First-principles data

formula  symmetry  system  functional  remark  specific surface energy [J/m2]
ZrMo3C2N2  C2/m, #12  (010) facet, 7.4 Å slab  r2SCAN meta-GGA  -  2.66
Ni3Cu2Ga  Cmmm, #65  (100) facet, 5.5 Å slab  r2SCAN meta-GGA  -  2.04
Hf2Cu2Ga  P4/mbm, #127  (101) facet, 13.2 Å slab  MACE-MPA-0 (machine-learned potential)  -  1.72
Zr2Pt2AlBi  I-42d, #122  (110) facet, 4.5 Å slab  r2SCAN meta-GGA  -  1.62
Ta3TiC2Sn2  P3m1, #156  (11-20) facet, 8.0 Å slab  HSEsol+SOC  doubtful: it includes the strain energy of another functional's geometry  2.32
SrCa2N2  P-3m1, #164  (11-20) facet, 11.8 Å slab  mBEEF  doubtful: it includes the strain energy of another functional's geometry  1.04
D019 Ti3In  P63/mmc, #194  (10-10) facet, 5.1 Å slab  DFT-LDA  doubtful: it includes the strain energy of another functional's geometry  1.84
ordered Na0.8Li0.2I  Immm, #71  (100) facet, 8.9 Å slab  HSE06 hybrid DFT  -  0.18
Hg3Zn2Te5  Imm2  (100) surface, 8.9 Å film  DFT-LDA  doubtful: it includes the strain energy of another functional's geometry  0.30
Y3Ge2  P4/mbm, #127  (101) facet, 7.3 Å slab  r2SCAN+SOC  doubtful: it includes the strain energy of another functional's geometry  1.44
dinickel silicide  P4/nmm, #129  (100) facet, 11.9 Å slab  r2SCAN+rVV10  -  2.31
Cu3Sn  P63/mmc, #194  (10-10) facet, 9.5 Å slab  MACE-MPA-0 (machine-learned potential)  -  0.73
Mg2Pd3Sn  P-3m1, #164  (11-20) facet, 11.3 Å slab  AM05  doubtful: it includes the strain energy of another functional's geometry  1.20
In2GaAs2Sb  P-3m1, #164  (10-10) facet, 6.8 Å slab  vdW-DF2  doubtful: it includes the strain energy of another functional's geometry  0.03
Au3Ag5  I-4m2  (100) surface, 6.1 Å film  SevenNet-0 (machine-learned potential)  -  0.89
CuSn2  Fm-3m, #225  (111) facet, 11.1 Å slab  PET-OMAD-S (machine-learned potential)  -  0.53